According to r2SCAN, LiSbSe2 in R-3m has a magnetic moment per atom of 0.00 μB per atom.